Q: What does a mean-field microkinetic model on rev-vdW-DF2 (worse than guessing on published processes) give for three-reactant thermal ALD of iridium on the Ir(111) facet, with an IrCl(CO)3 dose, then an O2 dose, then a H2 dose (doses: 10 Pa for 2 s then 100 Pa for 10 s then 100 Pa for 10 s, with 5 s purges) (remark: this model missed its lab check; the model has no sink for the precursor's carbon, so any that stays limits growth; unlimited, CVD-like growth from an endless supply of gas; the outcome rests on a by-product's vapour pressure, which is very unsure)?
A: The net Ir GPC at 400 °C is 2200 atoms/nm².